{"formula": "In3GaAl2P6", "sg": "Pm", "case": "neutral Ga-on-In antisite (site 2 of 3), 24-atom cell, from the pure elements", "xc": "r2SCAN", "ΔEf [eV]": -0.3}
{"formula": "Y3NbRu4", "sg": "P4/mmm", "case": "(110) surface, 4.6 Å film", "xc": "HISS", "remark": "doubtful: it includes the strain energy of another functional's geometry", "surface energy per unit area [J m-2]": 1.7}
{"formula": "GaAgCs2Cl6", "sg": "Fm-3m, #225", "case": "(110) slab, 10.8 Å thick", "xc": "PBEsol", "IP [eV]": 6.4}
{"formula": "Y2CS", "sg": "R-3m", "case": "neutral Cu interstitial, 28-atom cell, from the pure elements", "xc": "LDA", "remark": "doubtful: it includes the strain energy of another functional's geometry", "ΔEf [eV]": 1.5}
{"formula": "SnHgCa", "sg": "P63mc, #186", "case": "(10-10) slab, 8.3 Å thick", "xc": "BEEF-vdW", "computed E_gap [eV]": 0.0}
{"formula": "Al6Ni5Ru", "sg": "Cmmm, #65", "xc": "r2SCAN", "V/N [Å3/atom]": 12}
{"formula": "L12 TiPt3", "sg": "Pm-3m", "case": "Ba substituting for Ti, 1 in 8", "xc": "PBEsol", "remark": "doubtful", "density of states N(E) averaged over approximately EF ± 0.4 eV [states/eV per atom]": 0.447}
{"formula": "LuNaO2", "sg": "R-3m, #166", "case": "(11-20) slab, 9.9 Å thick", "xc": "HSE06", "computed E_gap [eV]": 3.7}
{"formula": "Sc8Se7N", "sg": "I4/mmm, #139", "case": "long dopant–dopant distance", "xc": "HSEsol", "remark": "doubtful: it includes the strain energy of another functional's geometry", "defect–defect interaction energy (negative if attractive) [eV]": 0.643}
{"formula": "AlRu2Sc3", "sg": "P4/mmm, #123", "xc": "HSE06", "computed E_gap [eV]": 0.0}
{"formula": "SrTe", "sg": "P63/mmc", "xc": "PBEsol", "V/N [Å3/atom]": 37}
{"formula": "TaVGe", "sg": "P-62m", "xc": "MS2", "magnetic moment [μB per atom]": 0.4}
{"formula": "InClBr2", "sg": "C2", "case": "sheet, 2 layers", "xc": "r2SCAN", "E_vac − E_CBM [eV]": 4.2}
{"formula": "Li2ReBr6", "sg": "P-31m", "case": "sheet, 2 layers", "xc": "r2SCAN", "remark": "not the ground state", "E_vac − E_CBM [eV]": 5.0}
{"formula": "niobium gallium carbide", "sg": "R-3m, #166", "xc": "rev-vdW-DF2", "density of states N(E) averaged over approximately EF ± 0.2 eV [states/eV per atom]": 0.444, "mean Fermi velocity ⟨vF⟩ [10⁵ m/s]": 4.849}
{"formula": "Ga7P3As4", "sg": "R3m, #160", "case": "As_Ga⁰ (site 1 of 7), 42-atom host supercell, chemical potentials taken from the elemental phases", "xc": "PBEsol", "ΔEf [eV]": 2.2}
{"formula": "Sn5BiSe6", "sg": "C2/m", "xc": "HLE17", "density of states N(E) averaged over approximately EF ± 0.4 eV [states/eV per atom]": 0.309}
{"formula": "Y6Te3Se2", "sg": "C2/m, #12", "case": "V_Y⁰ (next to 3 Se and 3 Te), 33-atom host supercell, chemical potentials taken from the elemental phases", "xc": "r2SCAN", "ΔEf [eV]": 1.0}
{"formula": "BiHfSr2O6", "sg": "P21/c, #14", "case": "(010) slab, 11.9 Å thick", "xc": "HSE12+SOC", "computed E_gap [eV]": 2.9}
{"formula": "Hf4S3Se3Te2", "sg": "P3m1, #156", "xc": "TM", "density of states N(E) averaged over approximately EF ± 0.4 eV [states/eV per atom]": 0.220}
{"formula": "Sn2Ge5", "sg": "P-1, #2", "case": "Si_Ge (site 2 of 5), site fraction 1/20", "xc": "r2SCAN+D3(BJ)+SOC", "remark": "doubtful: it includes the strain energy of another functional's geometry", "substitution energy E_sub [eV]": 0.1}
{"formula": "Nb2Ta2Ti", "sg": "C2/m, #12", "case": "(110) slab, 8.7 Å thick", "xc": "r2SCAN+SOC", "vacuum work function [eV]": 4.0}
{"formula": "Ti2Co3Ge", "sg": "P63/mmc", "xc": "PBEsol", "elastic tensor component C33 [GPa]": 381.1, "elastic tensor component C44 [GPa]": 39.17, "Poisson's ratio (Voigt–Reuss–Hill average)": 0.335, "longitudinal sound speed in the polycrystalline material [km/s]": 6.404, "aggregate shear-wave velocity VS [km/s]": 3.190, "Debye temperature derived from elastic moduli [K]": 461.6}
{"formula": "TaNaN2", "sg": "I-42d, #122", "case": "(110) slab, 11.3 Å thick", "xc": "TASK", "IP [eV]": 3.5}